DFT results

formula; system; theory; remark; Fermi level above the 4H-SiC VBM at which charge states +1 and 0 have equal formation energy [eV]
O vacancy with added F near the interface of SiO2 on the polar faces of 4H-SiC; 0.9 Å into a-SiO2 from interface 1, SiO2/4H-SiC(0001) (Si face); HSE06; "one site in one model; this method missed its lab check"; 2.77